rock-salt ScN (Fm-3m), (001) surface, 9.0 Å film; WC; surface energy: 1.3 J/m2
C15 HfZn2 (Fd-3m), neutral Hf vacancy, 24-atom cell; GGA-PBEsol (remark: doubtful: the average over energy may be far from the value at the Fermi level itself, and can even change the other way); density of states within about 0.4 eV of the Fermi level: 0.723 states/eV per atom
cubic PbF2, (1 1 1)-oriented surface, 13.8 Å thick film; GGA-PBE; surface energy: 0.2 J/m2
VGeSi (F222, #22), (1 1 0)-oriented surface, 8.2 Å thick film; r²SCAN; work function: 4.4 eV